{"compound": "orthorhombic Ta₃N₅", "system": "Ru-on-Ta substitution, site 8f (6 × N, mean bond length 2.09 Å)", "method": "r2SCAN with HSE06 band edges", "remark": "less sure for a partly filled d or f shell", "(+3/+1) transition level above the valence band [eV]": 0.67, "(+3/+1) transition level below the conduction band [eV]": 1.61, "(+1/0) donor level above the valence band [eV]": 0.80, "(+1/0) donor level below the conduction band [eV]": 1.47}
{"compound": "cubic Y₂O₃", "space_group": "Ia3̄", "system": "Si-on-Y substitution, charge-state-specific ground-state geometry", "method": "DD-r2SCAN", "remark": "not checked against measurements", "(+2/+1) double donor level above the valence band [eV]": 1.43, "∂(ε(+2/+1) − E_VBM)/∂P [meV/GPa]": -16, "∂(E_CBM − ε(+2/+1))/∂P [meV/GPa]": 45}
{"compound": "CuAu-ordered GaAlAs₂", "space_group": "P4̄m2", "system": "Pt-on-Ga substitution, ordered alloy", "method": "r2SCAN with HSE06 band edges", "remark": "spin-orbit coupling matters here, and is left out; less sure for a partly filled d or f shell; a charge may not be stable", "(+2/+1) double donor level above the valence band [eV]": 0.05, "(+2/+1) double donor level below the conduction band [eV]": 1.80}
{"compound": "interstitially incorporated Rh in amorphous SiO₂", "system": "averaged over the lowest-energy site in each cell", "method": "r2SCAN+rVV10 on r2SCAN geometries", "remark": "not checked against measurements; a learned potential made the glass", "(+2/+1) double donor level above the valence band [eV]": 0.69, "(+1/0) donor level above the valence band [eV]": 3.36, "(0/-1) acceptor level above the valence band [eV]": 4.47}
{"compound": "ZrO₂", "space_group": "Pca2₁", "system": "interstitial Au", "method": "r2SCAN with HSE06 band edges", "remark": "a lower state may be missing; spin-orbit coupling matters here, and is left out; less sure for a partly filled d or f shell; the carriers may be the host's own; an unsure finite-size correction; a charge may not be stable; the host's gap may be too narrow", "(+4/+3) transition level above the valence band [eV]": 0.49, "(+4/+3) transition level below the conduction band [eV]": 5.00}
{"compound": "wurtzite BeO", "system": "Zr-on-Be substitution", "method": "DFT-HSE06", "remark": "less sure for a partly filled d or f shell; the host's gap may be too narrow", "(+2/+1) double donor level above the valence band [eV]": 5.00, "(+2/+1) double donor level below the conduction band [eV]": 4.57, "(+1/0) donor level above the valence band [eV]": 6.32, "(+1/0) donor level below the conduction band [eV]": 3.25, "(-2/-4) transition level above the valence band [eV]": 8.66, "(-2/-4) transition level below the conduction band [eV]": 0.91}
{"compound": "β-Si₃N₄", "system": "interstitial Mg", "method": "G₀W₀@r2SCAN + r2SCAN relaxation energies", "remark": "a lower state may be missing; the host's gap may be too narrow; not converged with the cell's size; not checked against measurements", "(+2/+1) double donor level above the valence band [eV]": 4.66, "(+1/0) donor level above the valence band [eV]": 4.73}
{"compound": "4H-SiC", "system": "Cu-on-Si substitution, at the h site of Si, total magnetic moment 2 μ_B for q = +1 and 3 μ_B for q = 0", "method": "DFT-HSE06", "remark": "the spin is unsure", "(+1/0) donor level above the valence band [eV]": 0.08, "(+1/0) donor level below the conduction band [eV]": 3.06}